r2SCAN-L predicts that monoclinic Cd2Ag3SbO6 (C2/m, #12) has a calculated band gap of 0.4 eV. DFT-LDA predicts that rhombohedral CaAsS3 (R-3, #148) has a calculated band gap of 2.0 eV.